Computed values

orthorhombic BAl6P2As5 in Imm2, biaxially strained by +1% in the (001) plane / HSE06 / theoretical smallest direct gap: 1.421 eV